Simulation summary

When RbY3HfZrO9 (P21/m) is calculated with DFT (PBEsol), the atomic volume is 13.9 Å³/atom.
When Mn3CdB (Pm-3m, no. 221) is calculated with DFT (r2SCAN), the atomic volume is 14.3 Å³/atom.
When SnV2I6 (P-3m1) is calculated with r²SCAN+rVV10, the atomic volume is 34.6 Å³/atom.
We ran DFT (r2SCAN) on Ti2ZnN (Cmcm, no. 63) and found that its atomic volume is 12.6 Å³/atom.
When Zr2O3 (dizirconium trioxide) (P-4m2, no. 115) is calculated with DFT (r2SCAN), the atomic volume is 11.3 Å³/atom.
When CsNaLiSb (P-3m1, no. 164) is calculated with r²SCAN+rVV10, the atomic volume is 33.5 Å³/atom.
When ZrCuAs2 (P4/nmm, no. 129) is calculated with DFT (r2SCAN), the atomic volume is 16.9 Å³/atom.
When VRu3Ir2 (P1, no. 1) is calculated with DFT (r2SCAN), the atomic volume is 13.6 Å³/atom.
When MgTiPt2 (Fm-3m) is calculated with DFT (r2SCAN), the atomic volume is 15.6 Å³/atom.
We ran DFT (r2SCAN) on Ba4V2O8Te (R-3m, no. 166) and found that its atomic volume is 20.8 Å³/atom.
When CaAuTlIn (Pmma, no. 51) is calculated with DFT (r2SCAN), the atomic volume is 24.6 Å³/atom.
When Hf2Ge2H (Amm2, no. 38) is calculated with DFT (r2SCAN), the atomic volume is 14.9 Å³/atom.